Computed values

[ωB97M-V/SMD//B3LYP-D4 with no outer waters] the aqueous equilibrium [TiO(OH)4]²⁻ + C6H6O3 ⇌ [TiO(C6H5O3)(OH)3]²⁻ + H2O, ligand, in any protonation state: maltolate (remark: not checked against measurements, and ωB97M-V/SMD's mean absolute error on binding constants is 9.3 log units): log10 of the equilibrium constant at 25 °C = 5.1, standard Gibbs energy of reaction at 25 °C = -29.2 kJ/mol
[ωB97M-V/C-PCM//B3LYP-D4 with no outer waters] ligand exchange reaction [TiO(C2H4O2)(H2O)4]²⁺ + C2H4O2 → [TiO(C2H4O2)2(H2O)3]²⁺ + H2O in water, ligand, in any protonation state: acetate (remark: not checked against measurements, and ωB97M-V/SMD's mean absolute error on binding constants is 9.3 log units): log10 of the equilibrium constant at 25 °C = -3.9
[LC-ωPBE-D3(BJ)/SMD//B3LYP-D4 with no outer waters] the aqueous equilibrium [Mo(OH)4(H2O)2] + C6H6O2 ⇌ [Mo(C6H4O2)(OH)2(H2O)2] + 2 H2O, ligand, in any protonation state: catecholate (remark: not checked against measurements, and ωB97M-V/SMD's mean absolute error on binding constants is 9.3 log units): log10 of the equilibrium constant at 25 °C = 8.6
[LC-ωPBE-D3(BJ)/SMD//B3LYP-D4 with no outer waters] the aqueous equilibrium [Sn(OH)6]²⁻ + C2H5NO2 ⇌ [Sn(C2H4NO2)(OH)5]²⁻ + H2O, ligand, in any protonation state: glycinate (remark: not checked against measurements, and ωB97M-V/SMD's mean absolute error on binding constants is 9.3 log units): log10 of the equilibrium constant at 25 °C = 3.9